{"compound": "KLaHfTiO6", "space_group": "F-43m", "system": "at 6 GPa", "method": "revPBE", "calculated minimum direct band gap [eV]": 2.530}
{"compound": "GaAlNSb", "space_group": "#160", "method": "rev-vdW-DF2", "average volume per atom [Å³/atom]": 18.6}
{"compound": "Mg2MoN2Cl", "space_group": "#187", "method": "PET-MAD-S 1.6 (machine-learned potential)", "remark": "without LO-TO splitting", "maximum zone-center phonon frequency (no LO-TO splitting) [cm⁻¹]": 630}
{"compound": "Ru-Co-Al compound RuCoAl2", "space_group": "#225", "method": "DFT (PBE)", "lowest q = 0 optical phonon frequency ν_opt (minus sign if imaginary) [cm⁻¹]": 213.7}
{"compound": "Gd2O2Se", "space_group": "#164", "system": "+1.5% strain applied along the [0001] axis", "method": "DFT (PBEsol)", "remark": "without LO-TO splitting", "maximum zone-center phonon frequency (no LO-TO splitting) [cm⁻¹]": 422}
{"compound": "Zr3SiO8", "space_group": "#25", "method": "DFT (LDA)", "calculated band gap Eg [eV]": 2.90}
{"compound": "Co-Pt-Pd compound Co3Pt2Pd3", "space_group": "#99", "method": "PET-OMat-S (machine-learned potential)", "average volume per atom [Å³/atom]": 13.9}
{"compound": "NbVN2 (niobium vanadium nitride)", "space_group": "#51", "method": "DFT (PBE)", "density of states within about 0.2 eV of the Fermi energy [states/eV per atom]": 0.325}
{"compound": "Ir2Si (iridium silicide)", "space_group": "#194", "method": "DFT (r2SCAN)", "lowest q = 0 optical phonon frequency ν_opt (minus sign if imaginary) [cm⁻¹]": -169.7}
{"compound": "HfNi2Sb", "space_group": "P63/mmc", "method": "MACE-MPA-0 (machine-learned potential)", "average volume per atom [Å³/atom]": 15.9}
{"compound": "Fe-Ru-Co-Ni compound FeRuCo3Ni3", "space_group": "#115", "system": "under uniaxial strain of +2% in the [100] direction, other dimensions fixed", "method": "DFT (PBE)", "density of states within about 0.2 eV of the Fermi energy [states/eV per atom]": 1.137, "electron spin polarization in an energy window around EF [%]": -19.55, "maximum local spin moment [μ_B]": 2.770, "elastic strain energy [meV atom⁻¹]": 3.156, "axial stress under uniaxial loading (tensile positive) [GPa]": 4.986}
{"compound": "cubic perovskite BaMoO3", "method": "DFT (r2SCAN)", "lowest q = 0 optical phonon frequency ν_opt (minus sign if imaginary) [cm⁻¹]": 145.1}